YPSe₄ (No. 2) | Boltzmann equation in r²SCAN+rVV10 | wave-like tunneling fraction of the lattice thermal conductivity at 300 K from the Boltzmann transport equation with r2SCAN: 6.49 % | lattice thermal conductivity anisotropy ratio κ_max/κ_min at 300 K (BTE, r2SCAN): 3.45 | lattice thermal conductivity along the least conductive direction at 300 K (dispersion-corrected r2SCAN): 0.67 W/m·K | mean phonon Γ/ω (r2SCAN+vdW, 300 K): 1.9 % | average lattice thermal conductivity at 300 K from the Boltzmann transport equation with r2SCAN: 1.58 W/m·K
Rb₂Li₂SiO₄ (No. 2) | Boltzmann equation in r²SCAN | wave-like tunneling fraction of the lattice thermal conductivity at 300 K from the Boltzmann transport equation with r2SCAN: 23.01 % | lattice thermal conductivity anisotropy ratio κ_max/κ_min at 300 K (BTE, r2SCAN): 1.50 | κ_lat along the lowest-conductivity axis (T = 300 K, r²SCAN): 1.02 W/m·K | average relative linewidth ⟨Γ/ω⟩ at 300 K from the r2SCAN phonon Boltzmann equation: 3.93 % | average lattice thermal conductivity at 300 K from the Boltzmann transport equation with r2SCAN: 1.32 W/m·K
zinc beryllium telluride ZnBe₃Te₄ (No. 215) | Boltzmann equation in r²SCAN | wave-like tunneling fraction of the lattice thermal conductivity at 300 K from the Boltzmann transport equation with r2SCAN: 0.72 % | lattice thermal conductivity anisotropy ratio κ_max/κ_min at 300 K (BTE, r2SCAN): 1.00 | lowest principal lattice thermal conductivity at 300 K from the phonon Boltzmann equation with r2SCAN force constants: 24.18 W/m·K | average relative linewidth ⟨Γ/ω⟩ at 300 K from the r2SCAN phonon Boltzmann equation: 0.46 % | average lattice thermal conductivity at 300 K (r2SCAN): 24.2 W/m·K
2H-CuScO2 (P63/mmc) | Boltzmann equation in r²SCAN | wave-like tunneling fraction of the lattice thermal conductivity at 300 K from the Boltzmann transport equation with r2SCAN: 0.90 % | average relative linewidth ⟨Γ/ω⟩ at 300 K from the r2SCAN phonon Boltzmann equation: 1.31 %